DFT results

Crystal  Space group  System  Method  Remark  Result
orthorhombic CaAuAgGe2  F222  -  r²SCAN  doubtful: the k-mesh, or the interpolation on it, may be too coarse  length of lattice vector a 6.162 Å; cell length b 6.176 Å
trigonal In3Al3Sb2As4  P3m1  pressurized to 2 GPa  r²SCAN  without LO-TO splitting  highest Γ-point phonon frequency 381 cm^-1